Calculated properties

When C in place of Si at the interface of Er3Si5(11-21) on Si(001) (1.69×10¹⁴ per cm²) is calculated with HSE (remark: another sort of site lies lower; a nearly equal site gives another shift; an idealized interface; the same calculation in r2SCAN failed its lab check), the energy relative to the main interface site (in place of Si, in the interior of Si) is 0.47 eV, the energy relative to the main interface site (in place of Si, in the third atomic layer of Si) is 0.03 eV, the energy relative to the main interface site (in place of Si, in the first atomic layer of Er3Si5) is 0.00 eV, the energy relative to the main interface site (as an interstitial, in the interface) is -0.69 eV and the energy relative to the main interface site (in place of Si, in the interior of Er3Si5) is 0.90 eV.